First-principles data

Within HSE06, an N DB with two Ga back bonds and one Al back bond near the Si3N4/Al0.25Ga0.75N interfaces on the polar faces (1.0 Å into the Al0.25Ga0.75N from interface 2, the N face, (000-1), of Al0.25Ga0.75N against Si3N4, total charge 0, reaction: N• + H2 → N-H + H) (remark: one path at one site in one model; the dangling bond's spin starts on another atom; the bonds that change differ from those named; the released atom ends up bonded, not free; an end point may not be fully relaxed; the path dips below its end; not checked against measurements) is found to have a final-state energy, EFS, with the bare neutral dangling bond and H2 in the gas phase as the energy zero of 0.15 eV.